Computed values

Calculations on an O atom (bonded to 2 In and 1 Ga; to 3 In and 1 Ga without the defect; 3.84 Å from the defect) at an O vacancy (charge +2; the missing O was bonded to 2 In, 1 Ga and 1 Zn; nearest metals In at 2.3 Å, In at 2.3 Å, Ga at 2.3 Å, Zn at 2.4 Å and Ga at 3.6 Å) in amorphous mixed oxide of indium, gallium and zinc in the atomic proportions 3:2:1 with r²SCAN (remark: not checked against measurements; a learned potential made the glass; includes a lasting rearrangement of the glass; without the cell's charged background, about 0.2 eV higher per unit of positive charge; with the core hole its sign may differ) yield an initial-state contribution to the O 1s binding energy shift from the average over O atoms in the defect-free film of -0.20 eV and an initial-state O 1s core-level shift (CLS) from the same atom's binding energy in the pristine structure of -0.86 eV.
With r²SCAN+rVV10 on rescaled rev-vdW-DF2 geometries, we obtain for Nb in place of one Ru atom 2.1 Å below the Ru(0001) surface (remark: the same calculation in rev-vdW-DF2 missed its lab check on pure metals) a substitution energy of Nb for Ru relative to bulk Nb and bulk Ru of -1.06 eV and a ΔE_seg (this site minus the equivalent site at 4.2 Å depth) of -0.53 eV.
Calculations on a regular Ge–Ge linkage near the (001) Ge/GeO2 interface (model #2) (0.0 Å into the Ge from interface 1, total charge 0, reaction: Ge-Ge + HF → Ge-F + H-Ge) with r²SCAN+rVV10 + transition-state theory with a kT/h prefactor (remark: one path at one site in one model; may include a change elsewhere in the stack; the products have a lower arrangement; not checked against measurements) yield a log10 k_r (s⁻¹, ZPE-corrected, T = 125 °C) of -0.2 and a log10 k_r (s⁻¹, ZPE-corrected, T = 400 °C) of 5.4.
With r²SCAN, we obtain for an extra W atom in FSG dielectric (SiOF) (7% F) (charge 0 e, most stable site in each amorphous cell, cell-averaged) (remark: the glass is a bond-switching model) a QTAIM charge of W of 1.18 e and a total magnetic moment of 2 Bohr magnetons.